Simulation summary

At the r2SCAN on HSE06 geometries level, Au on Al's site in wurtzite AlN in P63mc (charge +2, spin 1, about C3v symmetry, nucleus: N with 4 Al at 1.87 to 1.90 Å, 2.91 Å from the atom with the most spin, mean of 6 alike) (remark: in a test radical the isotropic part was over 25% off the all-electron value) shows a ¹⁴N isotropic hyperfine coupling constant of 1.76 MHz and a nitrogen-14 anisotropic hyperfine parameter (A∥ − a)/2 of 1.21 MHz.
At the PBEsol on HSE06 geometries level, the As–Fe complex (As_N–Fe_Ga) in α-GaN (charge 0, spin 5/2, about C3v symmetry, nucleus: N with 3 Ga at 1.94 Å and 1 Fe at 1.95 Å, 1.95 Å from the atom with the most spin, mean of 3 alike) shows a ¹⁴N isotropic hyperfine coupling constant of 3.43 MHz, a nitrogen-14 anisotropic hyperfine parameter (A∥ − a)/2 of 0.90 MHz, a CQ(¹⁴N) of -1.15 MHz and a site spin magnetisation (Voronoi-cell integration) of 0.193 electrons.